monoclinic C$_{6}$H$_{8}$CoO$_{4}$ (space group C2/c) / r2SCAN+rVV10 / electron mass (at 5° from c): 43 m_e
monoclinic Fe$_{3}$Mg$_{2}$O$_{8}$ (space group C2/m) / r2SCAN+U / states at the Fermi level: 0.17 per eV per atom
tetragonal Bi$_{2}$CSc$_{2}$Y$_{2}$ (space group I4/mmm) / DFT (r2SCAN) / field gradient Vzz (C): 0.82 ×10²¹ V/m² / field gradient's asymmetry (C): 0.00 / field gradient Vzz (Bi): 1.69 ×10²¹ V/m² / field gradient's asymmetry (Bi): 0.00 / quadrupole coupling size (Bi): 17.2 MHz / highest NQR line (Bi): 2.87 MHz
C5H3AgO3 (space group P21/c) / hybrid DFT (HSE06) / calculated least direct gap: 4.21 eV / calculated band gap with spin-orbit coupling: 3.90 eV
Ti2Ni2CuAl5 (space group P4/mbm) / DFT (r2SCAN) / energy of formation: -0.45 eV per atom
rhombohedral ordered SnSe$_{0.5}$S$_{1.5}$ (space group R$\bar{3}$m) / r2SCAN+rVV10 / hole mass (in the ab plane): 1.5 m_e / hole mass (along c): 0.70 m_e
triclinic CuO$_{7}$P$_{2}$Zn (space group P$\bar{1}$) / DFT (r2SCAN) / energy of formation: -1.99 eV per atom
K3TiF8 (space group Cmcm) / DFT (r2SCAN) / nearest neighbours (Ti–F): 1.87 Å / nearest neighbours (F–F): 1.94 Å / nearest neighbours (K–F): 2.58 Å
orthorhombic Hf$_{3}$NPt (space group Cmcm) / DFT (r2SCAN) / colour CIELAB (L*): 76 / colour CIELAB (a*): 0.00 / colour CIELAB (b*): 4 / colour CIELAB (C*): 4
orthorhombic InIrSn$_{2}$ (space group Cmcm) / DFT (r2SCAN) / absorption of a small sphere in water (400 to 700 nm): 9.9 μm²/μm³ / absorption of a small sphere in water (700 to 1350 nm): 3.3 μm²/μm³
monoclinic H$_{2}$O$_{7}$P$_{2}$Yb (space group C2/c) / hybrid DFT (HSE06) / calculated band gap: 2.43 eV
triclinic IrSe$_{2}$Te (space group P1) / DFT (r2SCAN) / permittivity at 633 nm (ε1): 16 / permittivity at 633 nm (ε2): 14
trigonal GaNaP$_{2}$Se$_{6}$ (space group P$\bar{3}$1c) / r2SCAN+rVV10 / mean electron mass: 0.28 electron masses
hexagonal AuIn$_{3}$PdSc$_{3}$ (space group P$\bar{6}$) / DFT (r2SCAN) / mean Bader basin volume (Sc): 11.7 Å³ / mean Bader basin volume (Pd): 24.6 Å³ / mean Bader basin volume (Au): 27.1 Å³ / mean Bader basin volume (In): 26.3 Å³
spinel manganese dioxide / r2SCAN+U / shear modulus: 75.6 GPa / Young's modulus: 185 GPa / Poisson ratio: 0.23 / density: 4.40 g/cm³ / hydrostatic bulk modulus: 112 GPa / universal anisotropy index: 0.36 [observed: MnO2 (pyrolusite, P42/mnm): density 5.026 g/cm³ (specific gravity), bulk modulus 260 GPa (isothermal)]
orthorhombic Ba$_{2}$Pd$_{2}$Sn (space group Fdd2) / DFT (r2SCAN) / interband ε2 (0.5 eV): 20 / interband ε2 (0.75 eV): 26 / interband ε2 (1 eV): 31 / interband ε2 (1.25 eV): 32 / interband ε2 (1.5 eV): 33 / interband ε2 (2 eV): 15